BeCd5S4Te2 [P3m1, No. 156]
functional: MACE-MPA-0 (machine-learned potential)
lowest optical phonon at the zone centre (negative if imaginary): 21.05 cm⁻¹

ordered Sn0.2Ge0.8Se0.4Te0.6 [R3m, No. 160]
functional: PET-MAD-S 1.6 (machine-learned potential)
remark: doubtful: it relaxed to a cell whose proportions differ from the given one's by over 8%
lowest optical phonon at the zone centre (negative if imaginary): 32.68 cm⁻¹

C7H8N4O [P21, No. 4]
functional: rVV10
lowest optical phonon at the zone centre (negative if imaginary): 39.30 cm⁻¹

IrCo2Pd2 [P4/n, No. 85]
functional: MACE-MPA-0 (machine-learned potential)
lowest optical phonon at the zone centre (negative if imaginary): 66.07 cm⁻¹

UFe2P2 [P4/nmm, No. 129], biaxially strained by +0.5% in the (001) plane
functional: MACE-MPA-0 (machine-learned potential)
lowest optical phonon at the zone centre (negative if imaginary): 60.40 cm⁻¹

SrTlO6I [P312, No. 149]
functional: PBEsol
lowest optical phonon at the zone centre (negative if imaginary): 58.62 cm⁻¹

La4AsTe7 [P-4m2, No. 115]
functional: PBEsol
lowest optical phonon at the zone centre (negative if imaginary): 31.47 cm⁻¹

ScMn3Au12 [P4/mmm, No. 123]
functional: MACE-MPA-0 (machine-learned potential)
remark: not the ground state
lowest optical phonon at the zone centre (negative if imaginary): 28.16 cm⁻¹

YFe2 [Fd-3m, No. 227]
functional: r2SCAN
remark: doubtful
lowest optical phonon at the zone centre (negative if imaginary): 142.5 cm⁻¹

Ir2Rh4Al3Ge3 [Pmmm, No. 47]
functional: PET-OMat-S (machine-learned potential)
lowest optical phonon at the zone centre (negative if imaginary): 37.19 cm⁻¹

MoFeGaC [P-3m1, No. 164]
functional: PET-OMat-S (machine-learned potential)
lowest optical phonon at the zone centre (negative if imaginary): 74.40 cm⁻¹

C3H9ISn [P21/m, No. 11], pressurized to 3 GPa
functional: rVV10
lowest optical phonon at the zone centre (negative if imaginary): -148.5 cm⁻¹